Within HSE06 hybrid DFT, BiBO$_3$ (space group R$\bar{3}$c, No. 167) is found to have a computed direct gap E$_g$^dir of 4.46 eV.
Within HSE06 hybrid DFT, IrF$_3$ (space group C2/m, No. 12) is found to have a computed direct gap E$_g$^dir of 3.96 eV.
Within HSE06 hybrid DFT, NaScS$_2$ (space group R$\bar{3}$m, No. 166) is found to have a computed direct gap E$_g$^dir of 3.68 eV.
Within HSE06 hybrid DFT, ordered Rb$_{0.25}$K$_{0.75}$S (space group P$\bar{3}$m1, No. 164) is found to have a computed direct gap E$_g$^dir of 2.66 eV.
BeAl2Te4 (space group I-42m) was studied in HSE06+D3, where its computed direct gap E$_g$^dir equals 2.31 eV, its ρ$_{calc}$ equals 4.83 g cm⁻³ and its decomposition energy ΔE$_d$ (compound minus competing phases) equals 94 meV atom⁻¹.
La$_3$ThPO$_5$ (space group P3m1, No. 156) was studied in DFT (PBE), where its computed direct gap E$_g$^dir equals 1.71 eV.
GaSbO$_4$ (space group P2$_1$/c, No. 14) was studied in HSE06 hybrid DFT, where its computed direct gap E$_g$^dir equals 3.16 eV.
ThNH (space group R$\bar{3}$m, No. 166) was studied in HSE06 hybrid DFT, where its computed direct gap E$_g$^dir equals 2.80 eV.
Within HSE06 hybrid DFT, KSiBO$_4$ (space group P31c, No. 159) is found to have a computed direct gap E$_g$^dir of 7.31 eV.
Within HSE06 hybrid DFT, LuScV$_2$O$_8$ (space group I$\bar{4}$m2, No. 119) is found to have a computed direct gap E$_g$^dir of 4.30 eV.
Within HSE06 hybrid DFT, Tl$_2$Zn$_3$O$_4$ (space group C2/c, No. 15) is found to have a computed direct gap E$_g$^dir of 2.87 eV.
Ge3S4F4 (space group P-4) was studied in HSE06 hybrid DFT, where its computed direct gap E$_g$^dir equals 4.05 eV.